First-principles data

PET-OMat-S (machine-learned potential) run on Tm₂Ni₂Al intermetallic (No. 71) finished: volume = 18 Å^3/atom
rVV10 run on ordered ZrS₁.₅Se₀.₅ (No. 31) finished: volume = 24 Å^3/atom
DFT-r2SCAN run on Mg₅S₃TeSe (No. 44) finished: volume = 20 Å^3/atom
Stillinger-Weber (force field) run on Hg₃S₂Se (No. 156) finished: volume = 26 Å^3/atom